Crystal; Case; Method; Remark; Result
GeSe2 glass; reaction Ge-Se + NH3 → Ge-NH2 + H-Se of one molecule with one Ge-Se bond, at one 2.4 Å bond picked for a low transition state, with the attacked Ge bonded to 4 Se, and the leaving Se to 2 Ge at an angle of 79° to the bond; transition-state theory on r2SCAN+rVV10; "not checked against measurements; a learned potential made the glass; may be several orders of magnitude too high; a higher saddle may lie on the way; no tunnelling or back reaction"; "log10 of the rate constant in s⁻¹ (once the molecule is beside the bond, 25 °C) 1.7; log10 of the rate per bond in s⁻¹ (in equilibrium with the gas at 1 bar, 25 °C) 1.4"
inward diffusion of F at the Si-terminated IrSi(011) surface; axes b < a < c, 1.3 F atoms/nm², from its most stable site up to 2.15 Å deep to that 2.15 to 4.3 Å deep; rev-vdW-DF2 + harmonic transition-state theory; "not checked against measurements; a host atom moved far off its site; a whole plane shifted sideways, so it may depend on the slab's size"; "log10 of the rate constant in s⁻¹ (200 °C) 2.4; log10 of the rate constant in s⁻¹ (300 °C) 4.2; log10 of the rate constant in s⁻¹ (400 °C) 5.4"
amorphous Nb2O5; reaction Nb-O + NH3 → Nb-NH2 + H-O of one molecule with one Nb-O bond, at one 2 Å bond picked as typical, with the attacked Nb bonded to 6 O, and the leaving O to 2 Nb at an angle of 148° to the bond; transition-state theory on r2SCAN+rVV10; "not checked against measurements; a learned potential made the glass; other bonds change too; may be several orders of magnitude too high; the search is unsure in glasses with a metal; includes the molecule's move from another atom, where it may react more easily; the attacked bond doesn't fully break; no tunnelling or back reaction"; log10 of the rate constant in s⁻¹ (once the molecule is beside the bond, 25 °C) -25.5
near-surface F out-diffusion in Mo(111); the most weakly bound atom of an adsorbed layer of 5.8 F atoms/nm² (3 per cell), with the others left on the surface, from its most stable site 2.15 to 4.3 Å deep to that up to 2.15 Å deep; rev-vdW-DF2 + harmonic transition-state theory; not checked against measurements; "log10 of the rate constant in s⁻¹ (200 °C) 9.7; log10 of the rate constant in s⁻¹ (300 °C) 10.3; log10 of the rate constant in s⁻¹ (400 °C) 10.7"
O diffusion into the stepped Ru(10-15) surface; the most weakly bound atom of an adsorbed layer of 14.8 O atoms/nm² (15 per cell), with the others left on the surface, from its most stable site up to 2.15 Å deep to that 2.15 to 4.3 Å deep; r2SCAN+rVV10 + harmonic transition-state theory on rescaled rev-vdW-DF2 geometries and vibrations; not checked against measurements; "log10 of the rate constant in s⁻¹ (200 °C) -15.3; log10 of the rate constant in s⁻¹ (300 °C) -10.4; log10 of the rate constant in s⁻¹ (400 °C) -6.9"
hydrogenated amorphous silicon carbonitride (SiCN:H) with 21% H (modelled as Si46N32C26H28); reaction Si-H + HBr → Si-Br + H2 of one molecule with one Si-H bond, at one 1.49 Å bond picked for a low transition state, with the attacked Si bonded to 1 H and 3 C, and the leaving H to 1 Si; transition-state theory on r2SCAN+rVV10; "not checked against measurements; the glass is a bond-switching model; this glass's gap and easiest reactions may be those of defects; may be several orders of magnitude too high; no tunnelling or back reaction"; "log10 of the rate constant in s⁻¹ (once the molecule is beside the bond, 25 °C) 0.8; log10 of the rate per bond in s⁻¹ (in equilibrium with the gas at 1 bar, 25 °C) -4.3"
inward hopping of P at the Rh (111) facet; 1.8 P atoms/nm², from its most stable site on the surface to that 2.15 to 4.3 Å deep; BEEF-vdW + harmonic transition-state theory on rescaled rev-vdW-DF2 geometries and vibrations; "not checked against measurements; the saddle leads to a state with a displaced host atom"; "log10 of the rate constant in s⁻¹ (200 °C) -22.3; log10 of the rate constant in s⁻¹ (300 °C) -16.2; log10 of the rate constant in s⁻¹ (400 °C) -11.9"
diffusion of F toward the bulk at the Si/Ti-terminated TiSi(210) surface; axes b < c < a, the most weakly bound atom of an adsorbed layer of 5.1 F atoms/nm² (5 per cell), with the others left on the surface, from its most stable site on the surface to that up to 2.15 Å deep; r2SCAN+rVV10 + harmonic transition-state theory on rescaled rev-vdW-DF2 geometries and vibrations; not checked against measurements; "log10 of the rate constant in s⁻¹ (200 °C) -10.9; log10 of the rate constant in s⁻¹ (300 °C) -6.9; log10 of the rate constant in s⁻¹ (400 °C) -4.0"